Calculations on the (01-12) rhombohedral Ca2 O16 Zr7 surface in R-3 (terminated by O over O and Zr) with r2SCAN meta-GGA yield an ESS − EV (filled surface states) of 0.19 eV, an onset of empty surface states below the bulk CB edge of 0.27 eV and a directionally averaged tensile surface stress of 0.5 N/m.
Calculations on the (001) monoclinic Co2 In5 Zr4 surface in P2/m (terminated by a half layer of In over In and Zr) with r2SCAN meta-GGA yield a directionally averaged tensile surface stress of 1.2 N/m.
Calculations on F on O's site next to a vacancy of O in anatase TiO2 in I41/amd with HSE06 hybrid DFT yield a μ_spin(q = +3) of 0 Bohr magnetons.
Calculations on the (100) monoclinic Mn1 Nb2 Se4 surface in C2/m (terminated by a half layer of Mn over Se) with r2SCAN meta-GGA yield a perpendicular relaxation of the outermost manganese atoms away from the slab's central plane of -0.47 Å.
Calculations on silicon-site phosphorus in andalusite (Al2SiO5) with r²SCAN with HSE06 band edges yield a no. of unpaired e⁻ (charge +1) of 0.00, a no. of unpaired e⁻ (charge 0) of 1 and a no. of unpaired e⁻ (charge -1) of 0.00.
With r2SCAN meta-GGA, we obtain for the (130) surface of Fe5Co in Cmmm (ending in half a plane of Fe2Co over 3 Fe) a vacuum work function of 3.86 eV.
Calculations on mercury-site lithium in tetragonal ordered Mg0.25Hg0.25Cd0.5S in I-42m (optimal growth conditions for forming the defect) with r²SCAN+rVV10 with HSE06 band edges (remark: further charges may be stable) yield an energy of defect formation with the Fermi level at the gap centre of 0.39 eV.
Calculations on a missing oxygen atom in orthorhombic Ba2 C2 F3 O6 Y1 in Pbcn (8d: 0.2, 0.12, 0.86) with r²SCAN with HSE06 band edges (remark: further charges may be stable) yield a no. of unpaired e⁻ (charge +2) of 0.00, a no. of unpaired e⁻ (charge +1) of 1, a no. of unpaired e⁻ (charge 0) of 0.00, a no. of unpaired e⁻ (charge -1) of 1 and a no. of unpaired e⁻ (charge -2) of 0.00.